Compound  Case  Theory  Remark  Result
monoclinic hafnium(IV) oxide  F interstitial defect, N↑ − N↓ equivalent to 2 μB at q = +1 and 1 μB at q = 0, higher-lying local minimum at q = +1  HISS  the same atoms are lower as another defect; such values missed their lab check  vertical emission energy if radiative (electron capture at charge +1) 4.32 eV
β-trisilicon tetranitride  vacant N site, N sublattice position coordinated by 3 Si atoms, mean separation 1.73 Å, total spin magnetization 1 μB (charge state +2), 0 μB (charge state +1)  HSE06  one charge is never the lowest (negative U); such energies were too low in their lab check  vertical emission energy if radiative (electron capture at charge +2) 4.08 eV; vertical photoionization energy (hole release from charge +2) 1.69 eV
elemental silicon (Si)  Ta interstitial defect, M_tot = 2 μ_B at q = +1, M_tot = 1 μ_B at q = 0  r2SCAN  the spin is unsure; such energies were too low in their lab check  vertical emission energy if radiative (electron capture at charge +1) 0.35 eV; vertical photoionization energy (electron release from charge 0) 0.49 eV; vertical emission energy if radiative (hole capture at charge 0) 0.28 eV; vertical photoionization energy (hole release from charge +1) 0.42 eV
4H-carborundum  vacancy–F complex (Va_Si–F_C), Si on h and C on k, m = 2 μB at charge +1, m = 1 μB at charge 0, q = 0 in a metastable configuration  DD-r²SCAN  such values missed their lab check  vertical emission energy if radiative (electron capture at charge +1) 1.20 eV; vertical photoionization energy (electron release from charge 0) 1.96 eV; vertical emission energy if radiative (hole capture at charge 0) 1.54 eV; vertical photoionization energy (hole release from charge +1) 2.30 eV
low quartz (silicon(IV) oxide)  Si-site Fe, N↑ − N↓ equivalent to 4 μB at q = 0 and 5 μB at q = -1, higher-lying local minimum at q = -1  r2SCAN  such energies were too low in their lab check  vertical emission energy if radiative (electron capture at charge 0) 3.24 eV; vertical photoionization energy (electron release from charge -1) 5.59 eV; vertical emission energy if radiative (hole capture at charge -1) 1.01 eV; vertical photoionization energy (hole release from charge 0) 3.37 eV